Computed values

Formula; Symmetry; System; Functional; Remark; Result
adsorbed Ni monomer on Pt(111) stretched biaxially by 3%; -; -; PBEsol; the same calculation in r2SCAN+rVV10 missed its lab check on metal adatoms; adsorption energy from the free atom (negative if bound) -4.633 eV
clean (110) surface of molybdenum; -; band of the torsion of CH3 bonded to three Mo (one mode per cell) at the reacting site after the step InMe3 → InMe2* + Me*, 1.1 nm² per periodic cell; PBEsol; "not checked against measurements; the product may have lower forms"; infrared intensity (per cell, field normal to the surface) 0.1 km/mol
gaseous SbMe2(NCO); -; name: (isocyanato)dimethylantimony; G0W0@ωB97X-D3(BJ)//ωB97X-D3(BJ); not checked against measurements; "binding energy of occupied level 8 (counted from the highest, with levels of like energy grouped) 15.4 eV; binding energy of occupied level 9 (counted from the highest, with levels of like energy grouped) 15.4 eV; binding energy of occupied level 10 (counted from the highest, with levels of like energy grouped) 16.9 eV; binding energy of occupied level 11 (counted from the highest, with levels of like energy grouped) 18.6 eV; binding energy of occupied level 12 (counted from the highest, with levels of like energy grouped) 22.5 eV; binding energy of occupied level 13 (counted from the highest, with levels of like energy grouped) 23.2 eV"
w-AlN; -; H interstitial defect next to a Ti substitutional on Al, charge -1, spin 1/2, about Cs symmetry, nucleus: H with 1 Ti at 1.73 Å and 2 Al at 1.79 Å, part of the defect, 1.73 Å from the atom with the most spin; DD-PBE0 on HSE06 geometries; -; "isotropic ¹H hyperfine coupling a -22.5 MHz; axial ¹H hyperfine coupling b (A∥ = a + 2b) 12.4 MHz; net spin on the atom (in its Voronoi cell) 0.040 electrons"
SiO₂ (amorphous, surface OH: 4.1 nm⁻²); -; band of the antisymmetric deformation of CH3 bonded to N (3 modes per cell) at the reacting site before the step O-H* + (O)2Hf(C5H5)(NMe2)* → (O)3Hf(C5H5)* + HNMe2 (earlier: HfCp(NMe2)3 binds at O-H and loses NMe2 as HNMe2, then the grafted group loses NMe2 as HNMe2 to another O-H), 1.5 nm² per periodic cell; r²SCAN+rVV10; "such values missed their lab check in r2SCAN+rVV10; one small patch, and a learned potential made the glass"; "harmonic wavenumber (intensity-weighted mean) 1488 cm-1; harmonic wavenumber with D in place of H 1067 cm-1"
hexagonal TaN; #187; manganese impurity atoms dissolved, rich limits from the elemental reference phases or the onset of spontaneous vacancy formation, neglecting secondary compound phases; RPBE on r²SCAN geometries; the same calculation in r2SCAN missed its lab check; "equilibrium activation energy of diffusion by N vacancies, from its most stable site (Ta-rich) 8.38 eV; equilibrium activation energy of diffusion by N vacancies, from its most stable site (N-rich) 14.05 eV"
zinc-blende SiC; -; B substitutional on C next to an Al substitutional on Si, ground-state structure at each charge state q; r2SCAN; not checked against measurements; "relaxation volume (charge -1, Fermi level at the valence band top) 8.4 Å³; relaxation volume (charge -1, Fermi level at the conduction band bottom) 8.9 Å³; slope of the formation energy with tensile biaxial strain in the (001) plane (charge -1, Fermi level at the valence band top) -161 meV/%; slope of the formation energy with tensile strain under uniaxial stress along [110] (charge -1, Fermi level at the valence band top, minimum over orientations) -113 meV/%; slope of the formation energy with tensile strain under uniaxial stress along [110] (charge -1, Fermi level at the valence band top, maximum over orientations) -58 meV/%"
the aqueous cleavage of the Si-H bond of SiH2(OH)-H by HF; -; 3 further explicit waters, etchant at 1 mol/L, associative path; ωB97M-V/SMD//B3LYP-D4; "this method missed its lab check; in ωB97M-V/SMD it lies below a neighboring minimum, so is no barrier from that side"; Gibbs energy of the first transition state relative to the separated reactants (Si-F forms and 2 H transfers, 25 °C) 53.1 kJ/mol
tin impurity at the (10-13)[1-210] symmetric tilt boundary in hexagonal close-packed ruthenium; -; solute concentration at the boundary of 1 atom/0.67 nm²; r2SCAN; this method missed its lab check; segregation energy from a substitutional site in bulk Ru (negative if bound) (most stable site) -0.82 eV
H/Si(110) (H-capped everywhere but the reacting site); -; band of the bend of SiH bonded to Ge and two Si (2 modes per cell) at the reacting site after the step AsH3(g) → AsH2* + H* (at two bonded surface atoms (bare Ge and bare Ge)), 1.3 nm² per periodic cell; r²SCAN+rVV10; the product may have lower forms; "harmonic wavenumber (intensity-weighted mean) 631 cm-1; harmonic wavenumber with D in place of H 475 cm-1"
gaseous VEt3(OH); -; name: triethyl(hydroxo)vanadium; binary-encounter-Bethe (BEB) theory on Hartree-Fock orbitals with an ωB97M-V threshold; not checked against measurements; "total electron-impact ionization cross section at 50 eV 20.4 Å²; total electron-impact ionization cross section at 70 eV 21.9 Å²; total electron-impact ionization cross section at 100 eV 21.6 Å²; total electron-impact ionization cross section at 200 eV 17.5 Å²; total electron-impact ionization cross section at 500 eV 10.4 Å²; total electron-impact ionization cross section at 1000 eV 6.34 Å²"
interstitial O in amorphous InGaZnO4 of low density (5.53 g/cm³); -; at a site where it rests at charge 0 as a peroxide ion, with O bonded to Ga at 1.87 Å, Zn at 1.95 Å, and O bonded to Zn at 1.96 Å, Zn at 2.19 Å; HSE06 (relaxed in HSE06); "a learned potential made the glass; not checked against measurements, and a related check on crystals missed; the RPA puts such levels lower in energy; one site in one model; includes a lasting rearrangement of the glass; the glass itself moved as HSE06 relaxed it"; transition level below conduction band (0/-2) 1.59 eV
amorphous In-Ga-Zn-O (In:Ga:Zn = 3:1:1); -; Zn atom (bonded to 4 O at 2.00 to 2.08 Å), pristine, quenched model 7; HSE06 on r²SCAN geometries; "such values missed their lab check; a learned potential made the glass"; quadrupole coupling C_Q of ⁶⁷Zn 19.6 MHz
hcp Ru(0001) electrode, then 7 atomic planes of rock-salt TaN in (111) orientation terminated by N, then another hcp Ru(0001) electrode; -; stacking sequence from the bottom, 4:3:4 surface-cell match, coherency strain at most 0.3%, relative azimuthal rotation of close-packed rows between neighbours 30° then 30°; RPBE; "the same calculation in r2SCAN missed its lab check; an idealized interface; a layer is distorted or partly rebuilt; counted to the lower form of the bare face"; "work of adhesion (between the lower Ru and the TaN) 1.17 J/m²; work of adhesion (between the TaN and the upper Ru) 1.17 J/m²"
polar orthorhombic (Pca21) ZrO2; -; (011) film at -3% biaxial strain, uniform polarization reversal with the polar and spacer layers swapping roles; HSE06 on r²SCAN+rVV10 geometries; -; computed band gap (at the transition state) 5.64 eV
amorphous In-Ga-Zn-O (In:Ga:Zn = 10:1:1); -; In atom (bonded to 6 O at 2.14 to 2.28 Å), pristine, quenched model 7; r2SCAN; "such values missed their lab check, which had only other elements; a learned potential made the glass"; "quadrupole coupling C_Q of ¹¹⁵In 166 MHz; field-gradient asymmetry η 0.53"
Ge(111), with one H on each top Ge atom; -; band of the Ge-H stretch of GeH bonded to three Ge (5 modes per cell) at the reacting site before the step Ge-H* + MoO2Cl2 → Ge-MoO2Cl* + HCl, 1.2 nm² cell; PBEsol; not checked against measurements; infrared intensity (per cell, field normal to the surface) 110 km/mol
a-Al₂O₃ functionalized with OH at 7.2 groups/nm²; -; "surface Al atom (bonded to 5 O, and to N of the adsorbate; 1.9 Å below the adsorbate-free surface's top heavy atom) beside intact adsorbed (3-aminopropyl)triethoxysilane, θ = 0.45 nm⁻²"; HSE06 ΔSCF on r²SCAN+rVV10 geometries; "its lab check passed, but had no case like this; one small patch, and a learned potential made the glass; the surface is metastable, as it has a lower form"; core-level Al 2p3/2 binding-energy shift (relative to the substrate's own line) 0.40 eV
amorphous In-Ga-Zn-O (In:Ga:Zn = 1:4:1); -; "Zn atom (bonded to 5 O; to 4 O without the defect; 2.83 Å from the defect) at interstitial H (charge +1; as a hydroxyl; nearest metals Ga at 2.4 Å, Ga at 2.6 Å, In at 2.6 Å, Zn at 2.8 Å and In at 3.3 Å)"; HSE06 on r²SCAN geometries; "such values missed their lab check; a learned potential made the glass; includes a lasting rearrangement of the glass"; quadrupole coupling C_Q of ⁶⁷Zn -25.7 MHz
wurtzite GaN; P63mc; Be on Ga's site next to P on N's site, charge 0, spin 1/2, about Cs symmetry, nucleus: Be with 3 N at 1.73 to 1.74 Å and 1 P at 2.25 Å, part of the defect, 2.25 Å from the atom with the most spin; HSE06; -; "principal ⁹Be hyperfine value (smallest in size) 0.98 MHz; principal ⁹Be hyperfine value (middle in size) 5.52 MHz; principal ⁹Be hyperfine value (largest in size) 5.54 MHz"
clean NiAl(110); -; ordered monolayer of the alkyne C20H38 (R-C≡CH → RCC* + ½ H2, R = octadecyl); BEEF-vdW on rev-vdW-DF2 geometries; this kind of calculation missed its lab check; packing density with the lowest energy per molecule (out of 3.46 and 4.33) 4.33 molecules/nm²
hydroxylated (-111) face of monoclinic-phase HfO₂ bearing 2.3 terminal and 2.3 bridging OH groups per square nanometer; -; "surface Hf atom (bonded to 6 O, and to O of the adsorbate; 1.6 Å below the adsorbate-free surface's top heavy atom; one of 2 alike) beside the adsorbed product of the step O-Ti(OiPr)3* + H2O → O-Ti(OH)(OiPr)2* + iPrOH (earlier: Ti(OiPr)4 binds at O-H and loses OiPr as iPrOH), θ = 0.76 nm⁻²"; r²SCAN+rVV10; the product may have lower forms; "shortest bond length Hf-O 2.02 Å; longest bond length Hf-O 2.23 Å; bond length Hf-O (to the adsorbate) 2.15 Å"
wurtzite BeO; P63mc; vacancy of O next to interstitial H, charge -3, C1 symmetry, local vibrational mode: the highest of 3, mainly a stretch of Be-H; r2SCAN; rough, as the stretch pulls hard on its neighbours; "harmonic wavenumber 2096 cm-1; harmonic wavenumber (104-site cell, one k-point) 2084 cm-1; harmonic wavenumber (D in place of the defect's H) 1539 cm-1"
SiH₃SiH₂ adsorbed on the F-precovered (14.5 nm⁻²), Si-terminated (112) surface of tetragonal MoSi₂; -; slab cell with a surface area of 1.24 nm²; rev-vdW-DF2; "the surface itself rearranges; the layer rearranges into a higher form than its reference, and a lower one may exist; an adsorbed state may be short-lived; the layer has a lower arrangement that the search missed; may include a further rebuilding of the surface"; "shortest bond from adsorbate Si to surface Si 2.43 Å; longest Si-H bond length within the adsorbate 1.50 Å; Si-Si bond length within the adsorbate 2.35 Å"